Q: What does r²SCAN give for rhombohedral GeSi13 (R3)?
A: The unit cell dimension a is 10.21 Å, the unit-cell edge length c is 9.453 Å, the density ρ is 2.555 g/cm^3 and the mean nearest-neighbour (NN) spacing is 2.358 Å.

Q: What does GGA-PBE give for NiAs-type MoN (P63/mmc)?
A: The unit cell dimension a is 2.858 Å, the unit-cell edge length c is 5.689 Å, the density ρ is 9.074 g/cm^3, the mean nearest-neighbour (NN) spacing is 2.178 Å, the minimum first-shell distance around Mo is 2.178 Å and the d_max from Mo to its first coordination shell is 2.178 Å.
When MoN (hexagonal) is measured, the density is 9.2 g/cm³ (298 K).

Task: estimate the rVV10 result for monoclinic WCr3O12 (Pm) (ε_biax = +1.5% in the (001) plane).
Answer: unit cell dimension a 4.176 Å, b-axis lattice constant 3.577 Å, unit-cell edge length c 13.15 Å, density ρ 4.496 g/cm^3, mean nearest-neighbour (NN) spacing 1.693 Å and minimum first-shell distance around W 1.719 Å

Task: estimate the r²SCAN result for InGa3AlP5 (R3m) (+0.75% biaxial strain in the (0001) plane).
Answer: unit cell dimension a 3.949 Å, unit-cell edge length c 48.02 Å, density ρ 3.886 g/cm^3, mean nearest-neighbour (NN) spacing 2.379 Å, minimum first-shell distance around P 2.354 Å and d_max from P to its first coordination shell 2.548 Å